{"formula": "orthorhombic AsCu₃MnRu", "sg": "Cmcm", "xc": "r2SCAN", "heat of formation [eV/atom]": -0.14}
{"formula": "GeTa2Te6", "sg": "P-1", "case": "no spin", "xc": "r²SCAN+rVV10", "D_calc [g/cm^3]": 7.77, "cohesive energy of the solid [eV/atom]": 4.28, "DOS at the Fermi level [per eV per atom]": 0.063}